Simulation summary

Sc3Ni2Zn [P4/mmm] by HSE06 hybrid DFT → energy of formation -0.5 eV per atom